Simulation summary

- NdAsO4 (P21/c): r²SCAN cell volume per atom 13.3 Å³ per atom
- CoSn-type PtTl: r2SCAN+rVV10 magnetization M 0.00 μ_B/atom
- In3Bi (I-42d, No. 122), face: (0 0 1): r2SCAN+rVV10, with faces that a learned potential relaxed and DFT didn't 5 nm particle formation energy from slabs optimized with a machine learning potential rather than DFT 0.129 eV per atom
- NbTcTe (F-43m): r²SCAN B_0 174 GPa